Simulation summary

Calculations on the (001) surface of ScCu2Si [Cmcm] (9.5 Å film) with BEEF-vdW yield an average DOS within approximately ±0.2 eV of the Fermi level of 0.290 states/eV per atom.
With r2SCAN, we obtain for the (100) surface of TaNi2Al5 [I4/mmm] (9.8 Å film) a work function φ of 4.52 eV.
Calculations on Ir₄InSe₈ [F4̄3m, #216] with HSE06 yield a calculated band gap of 0.00 eV.
Calculations on a neutral aluminum-on-gallium antisite (Al_Ga) (site 1 of 3) in Sc₂Ga₃Al₃N₈ [Pm, #6] (32-atom cell) with TASK yield a calculated largest Eg near the Fermi energy of 4.109 eV and a calculated E_gap (HOMO-LUMO) of 4.109 eV.
Calculations on PuNiC₂(010) surface [Amm2, #38] (6.8 Å film) with PET-OMat-S (machine-learned potential) yield a specific surface energy of 1.89 J m-2.
Calculations on Ni4CuRhAl8 [Cmmm] with PBEsol yield an incompressibility of 117 GPa.
Calculations on TaTi2Nb3Pt2 [C2] with r2SCAN yield a mean separation ⟨d⟩ between tantalum and its 14 closest neighbors of 2.972 Å and a mean separation ⟨d⟩ between titanium and its 14 closest neighbors of 2.972 Å.
With PBEsol, we obtain for Zr₃TiO₈ [Immm, #71] a largest normal-mode wavenumber at the simulation cell's Brillouin-zone center of 779.0 cm⁻¹.
With vdW-DF3-opt1, we obtain for Cs₂GeBr₆(110) surface [Fm3̄m, #225] (15.1 Å film) an ionization energy of 6.46 eV.
With HSE12, we obtain for a neutral S vacancy (site 2 of 3) in ZrSnS3Te [P3m1] (24-atom cell) an average DOS within approximately ±0.4 eV of the Fermi level of 0.090 states/eV per atom.
With mBEEF, we obtain for a neutral phosphorus vacancy (V_P) (4-fold site) in La₂Ni₄AlP₃ [P4̄m2, #115] (30-atom cell) an average DOS within approximately ±0.4 eV of the Fermi level of 0.642 states/eV per atom.
Calculations on iron(111) surface [Fm3̄m, #225] (5.9 Å film) with HSE06 (remark: doubtful: the run may have ended in a false, metastable or unconverged electronic or spin state) yield a net magnetic moment μ of 2.25 Bohr magnetons per atom.